DFT results

- Cu substituting for Co at the Σ5 (310)[001] symmetric tilt grain boundary in fluorite CoSi2, 1.12 solute atoms per nm²: r2SCAN meta-GGA (remark: a lower structure may exist) shortest Cu-Si distance 2.42 Å, shortest Cu-Co distance 2.50 Å, Bader charge of the Cu solute -0.02 e, expansion normal to the boundary, relative to the clean one 0.01 Å